{"formula": "bare Ru(0001)", "case": "C atom (in CH3; bonded to 3 H, and to 3 Ru of the surface) of reacted SiMe3(NHSiMe3) (split into C5H16NSi2 (on Ru) and CH3 (on Ru)), coverage 0.99 per nm²", "xc": "PBEsol ΔSCF on r²SCAN+rVV10 geometries", "remark": "not checked against measurements; other products may be lower", "core-level C 1s binding-energy shift (relative to C bonded to 3 H and Si in gaseous SiMe3(NHSiMe3), after adding the adsorbate-free surface's work function) [eV]": 0.13}
{"formula": "(101) surface of α-cristobalite SiO2 with a single-silanol density of 4.9 nm⁻²", "case": "C atom (in C2H7AlN; bonded to 2 H, C and Al) of the adsorbed product of the step O-AlEt2* + NH3 → O-AlEt(NH2)* + C2H6 (earlier: AlEt3 monomer binds at O-H and loses Et as C2H6), coverage 0.61 per nm²", "xc": "HSE06 ΔSCF on r²SCAN+rVV10 geometries", "remark": "not checked against measurements; the product may have lower forms", "core-level C 1s binding-energy shift (relative to C bonded to 2 H, C and Al in gaseous AlEt3) [eV]": -0.36}
{"formula": "HfO2(-111) (monoclinic, hydroxylated, 2.3 terminal OH nm⁻² + 2.3 bridging OH nm⁻²)", "case": "C atom (in C3H9Si; bonded to 3 H and Si; one of 3 alike) of the adsorbed product of the step O-H* + SiMe3(NMe2) → O-SiMe3* + HNMe2, coverage 0.76 per nm²", "xc": "r²SCAN ΔSCF on r²SCAN+rVV10 geometries", "remark": "not checked against measurements; the product may have lower forms", "core-level C 1s binding-energy shift (relative to C bonded to 3 H and Si in gaseous SiMe3(NMe2)) [eV]": -0.40, "initial-state part of the C 1s shift (relative to C bonded to 3 H and Si in gaseous SiMe3(NMe2)) [eV]": 0.56, "final-state (screening) part of the C 1s shift (relative to C bonded to 3 H and Si in gaseous SiMe3(NMe2)) [eV]": -0.96}
{"formula": "non-crystalline Al2O3 carrying 7.2 fluorine atoms per nm² of surface", "case": "C atom (bonded to 3 H and Ga, and to Al of the surface) of intact adsorbed GaMe3, coverage 0.90 per nm²", "xc": "r²SCAN ΔSCF on r²SCAN+rVV10 geometries", "remark": "not checked against measurements; one small patch, and a learned potential made the glass; the surface is metastable, as it has a lower form; at best metastable, as a reacted form is lower; a bond of the surface opens", "core-level C 1s binding-energy shift (relative to C bonded to 3 H and Ga in gaseous GaMe3) [eV]": 1.13, "initial-state part of the C 1s shift (relative to C bonded to 3 H and Ga in gaseous GaMe3) [eV]": 2.01, "final-state (screening) part of the C 1s shift (relative to C bonded to 3 H and Ga in gaseous GaMe3) [eV]": -0.88}